the reaction CH3Br* → CH3* + Br* on N/Ti-terminated TiN(100) by harmonic transition-state theory on r²SCAN+rVV10//rev-vdW-DF2 (remark: the same calculation in rev-vdW-DF2 missed its lab check on barriers) -> lg(k_fwd/s⁻¹) at 200 °C 12.6, lg(k_fwd/s⁻¹) at 300 °C 12.8, lg(k_fwd/s⁻¹) at 400 °C 12.9, log10 of the site-normalized backward rate constant in s⁻¹ at unit coverages, 300 °C -4.2, log₁₀ of the surface reaction probability per collision from the gas phase at 300 °C 0.0
adsorbate-free Rh(111), C atom (bonded to 2 F and C, and to Rh of the surface; one of 2 alike) of intact adsorbed hexafluorobutadiene, adsorption density 1.01 nm⁻² by RPBE ΔSCF on r²SCAN+rVV10 geometries (remark: its lab check passed, but had no case like this) -> binding energy Eb of the carbon 1s level with respect to the Fermi energy after calibration to one experimental line 287.16 eV
amorphous In-Ga-Zn oxide (In:Ga:Zn = 4:2:3), Zn atom (with a share of the trapped electrons; neighbours O at 1.98, 2.04 and 2.06 Å; nearest metal In at 2.61 Å; 3.67 Å from the defect) at an O vacancy holding one H (charge -1; as H on metal; the missing O was bonded to 3 In and 1 Zn; nearest metals In at 2.2 Å, In at 2.2 Å, Zn at 2.3 Å, In at 2.3 Å and Ga at 3.2 Å) by LAK ΔSCF on r²SCAN geometries (remark: not checked against measurements; a learned potential made the glass; it may ionize in a larger cell; metals trap two of the electrons, and in HSE06 such forms are almost never as stable as charge +1; without the cell's charged background, about 0.2 eV higher per unit of positive charge) -> core-electron binding energy shift ΔCEBE of Zn 2p from the Zn mean in the defect-free film -0.27 eV
S⁻ + FeS dissociation channel of isolated FeS2⁻ by ωB97M-V//ωB97X-D3(BJ) (remark: not checked against measurements; unsure, as CCSD(T) disagrees) -> energy of dissociation at 0 K 4.16 eV